We ran DFT (PBEsol) on Rb₂CuAuC₄ in No. 123 (superlattice, 2/2 stacking) and found that its onset of strong absorption (10 per μm) is 2.117 eV, its refractive index at 193 nm is 1.606 and its extinction coefficient at 193 nm is 0.462.
We ran HSE06 hybrid DFT on ordered Sn₀.₅Ge₀.₅O₂ in No. 65 and found that its median energy of the optical transitions is 11.86 eV.
When BaSrCuO3 in Pmmm (1 + 1 superlattice) is calculated with OFR2, the density of states within about 0.4 eV of the Fermi level is 0.129 states/eV per atom and the spin polarisation near the Fermi level is 12.19 %.
When TiWSi2O8 in Imm2 (1 + 1 superlattice) is calculated with MS1, the density of states within about 0.4 eV of the Fermi level is 0.295 states/eV per atom, the spin polarisation near the Fermi level is 31.78 % and the largest spin moment on one atom is 0.436 μB.